Q: What does r2SCAN+rVV10 give for Ca2LaBiN (P4/mmm)?
A: The permittivity at 633 nm (ε1) is 5.5 and the permittivity at 633 nm (ε2) is 2.4.

Task: estimate the DFT-r2SCAN result for K3Mg2F7 (I4/mmm).
Answer: distance to the next valence band 0.00 eV

Q: What does DFT-r2SCAN give for K3Pt2O4 (Cmcm)?
A: The magnetisation is 0.072 T.

Task: estimate the DFT-r2SCAN result for ScIr4B4 (P42/nmc).
Answer: calculated band gap 0.00 eV